Calculated properties

crystal & space group & case & theory & remark & top zone-centre optical mode [1/cm] \\
\hline
GaAlAsSb & P3m1 & at 0.5 GPa & CHGNet 0.3.0 (machine-learned potential) & without LO-TO splitting & 243 \\
tetragonal ZnIn$_{2}$SiO$_{6}$ & P4/mmm, tetragonal & - & PBEsol & without LO-TO splitting & 845 \\
rhombohedral WSiC$_{2}$ & R3m, rhombohedral & - & PBEsol & without LO-TO splitting & 781 \\
L10 NiFe & P4/mmm & -0.75% uniaxial strain along [001] & EAM (force field) & without LO-TO splitting & 519 \\